Formula	Space group	Case	Method	Remark	Result
ordered Mg0.75Zn0.25Au	P4/mmm	-	r2SCAN	-	electronic DOS in a window of about ±0.2 eV centered on the Fermi energy 0.243 states/eV per atom
MnNi2	I41/amd	(001) surface, 5.4 Å film	HSEsol	-	electronic DOS in a window of about ±0.2 eV centered on the Fermi energy 0.263 states/eV per atom; highest spin moment of any atom 4.116 Bohr magnetons
Mg3La4Ge	P4/mmm	-	r²SCAN+SOC	-	electronic DOS in a window of about ±0.2 eV centered on the Fermi energy 0.942 states/eV per atom
Hf2Nb2Zn	I4/mmm	-	vdW-DF2	-	electronic DOS in a window of about ±0.2 eV centered on the Fermi energy 1.007 states/eV per atom
NbCrS5	P21/m	2D form, number of layers: 1	r²SCAN+rVV10	-	electronic DOS in a window of about ±0.2 eV centered on the Fermi energy 0.292 states/eV per atom; spin polarization near the Fermi level 60.64 %; highest spin moment of any atom 2.647 Bohr magnetons
YPt2Ga	-	(10-10) slab, ~11 Å thick, indexed on the ordered crystal's axes	r2SCAN	-	electronic DOS in a window of about ±0.2 eV centered on the Fermi energy 0.453 states/eV per atom
CrCu8(1 0 0) surface	I4/mmm	7.6 Å thick layer	PBEsol	doubtful	electronic DOS in a window of about ±0.2 eV centered on the Fermi energy 0.463 states/eV per atom; spin polarization near the Fermi level -0.84 %
Sc2HfIn3	P4/mmm	(101) surface, 6.1 Å film	PBEsol	-	electronic DOS in a window of about ±0.2 eV centered on the Fermi energy 0.943 states/eV per atom
Ni2Sn2Sb	P21/m	-	r2SCAN	-	electronic DOS in a window of about ±0.2 eV centered on the Fermi energy 0.399 states/eV per atom
RuCu2Al3	P4/mmm	-	HSE12s	-	electronic DOS in a window of about ±0.2 eV centered on the Fermi energy 0.143 states/eV per atom
Au4Ag5In	-	(100) film, about 7 Å thick (on the ordered crystal's own axes)	TM	doubtful	electronic DOS in a window of about ±0.2 eV centered on the Fermi energy 0.226 states/eV per atom
BaZn2Al5	Immm	(010) surface, 11.0 Å film	vdW-DF2	doubtful	electronic DOS in a window of about ±0.2 eV centered on the Fermi energy 0.421 states/eV per atom